With MS1, we obtain for Zn3Mg2S4Se (Imm2, no. 44) (remark: doubtful) a hole mass (harmonic mean over directions) of 0.573 m_e.
With DFT-LDA, we obtain for YHf2TaO8 (I-4m2) (remark: doubtful) a hole mass (harmonic mean over directions) of 1.604 m_e.
Calculations on ReBa2AgO6 (Fm-3m, no. 225) with SCAN (remark: doubtful) yield a hole mass (harmonic mean over directions) of 0.638 m_e.
Calculations on MnRb2Cl4Br2 (I4/mmm, no. 139) with AM05+U+SOC (remark: doubtful: the gap is so narrow that the bands may be inverted) yield a hole mass (harmonic mean over directions) of 1.479 m_e.
With r²SCAN-L, we obtain for Al3GaInScP6 (P3, no. 143) a hole mass (harmonic mean over directions) of 0.841 m_e and an energy of mixing from In2GaAl3P6 and Sc2GaAl3P6 in the P31m structure of 2.079 meV/atom.
With DFT (PBEsol), we obtain for AlGa2Y2BAs6 (C2, no. 5) (remark: doubtful) a hole mass (harmonic mean over directions) of 1.437 m_e.
Calculations on Pb3ZnTe4 (P-43m, no. 215) with HSE06 hybrid DFT yield a hole mass (harmonic mean over directions) of 0.407 m_e.
Calculations on Rb2KInI2Br2 (P2/m) with optB88-vdW (remark: doubtful) yield a hole mass (harmonic mean over directions) of 1.397 m_e.
With DFT-LDA, we obtain for Ba2TiPbO6 (Fm-3m) (remark: doubtful) a hole mass (harmonic mean over directions) of 1.190 m_e.
Calculations on MgBe3SeTe3 (R3m, no. 160) with TM yield a hole mass (harmonic mean over directions) of 0.452 m_e.
With PBEsol+D3(BJ), we obtain for PbHg2ZnS4 (R3m) a hole mass (harmonic mean over directions) of 0.424 m_e.
Calculations on Ga2SeTe2 (Imm2, no. 44) with DFT-LDA yield a hole mass (harmonic mean over directions) of 0.410 m_e, a shear modulus (Hill average) of 19.89 GPa, a Young's modulus (Hill average) of 49.46 GPa, a Poisson's ratio (Hill average) of 0.243 and a longitudinal speed of sound in a polycrystal of 3.243 km/s.
Calculations on B1 CsF (ε_[001] = +1.6%, uniaxial) with DFT (PBEsol) yield a hole mass (harmonic mean over directions) of 1.799 m_e, an energy relative to the unstrained cell of 0.583 meV/atom and a uniaxial stress, positive in tension of 0.621 GPa.
Calculations on Pb4SSeTe2 (Pm, no. 6) with HLE17 yield a hole mass (harmonic mean over directions) of 0.209 m_e.
Calculations on Ga2CaAs2O7 (R32, no. 155) with r²SCAN+rVV10 (remark: doubtful) yield a hole mass (harmonic mean over directions) of 2.977 m_e.
Calculations on BiSr2SbO6 (R-3, no. 148) with vdW-DF (remark: doubtful) yield a hole mass (harmonic mean over directions) of 1.880 m_e.